Simulation summary

## bare (0001)-oriented cobalt surface, surface Co atom (bonded to 9 Co, and to Cl and Mo of the adsorbate; 0.1 Å above the adsorbate-free surface's top heavy atom; one of 2 alike) beside the adsorbed product of the step MoCl3* → MoCl2* + Cl* (earlier: MoCl5 dissociates at its bond to Cl, then the fragment gives Cl to the face), 1.19 nm⁻² coverage
r2SCAN ΔSCF on r2SCAN+rVV10 geometries results
remark: its lab check passed, but had no case like this; its calibration, in a metal, may not carry over; the product may have lower forms; about the mean of a spin-split line
Co 2p3/2 core-level binding energy relative to EF (calibrated against one experimental peak): 778.32 eV

## bare, unpassivated (001) surface of the monoclinic polymorph of HfO2, Co atom (bonded to 7 C, and to 2 Hf of the surface) of intact adsorbed CoCp(CO)2, 0.95 nm⁻² coverage
PBEsol ΔSCF on r2SCAN+rVV10 geometries results
remark: its lab check passed, but had no case like this; the surface is metastable, as it has a lower form; its calibration, in a metal, may not carry over; a bond of the surface opens; less sure for a transition metal in a compound
Co 2p3/2 core ionization energy (relative to the vacuum level of the surface with no adsorbate, calibrated using one experimental peak): 785.10 eV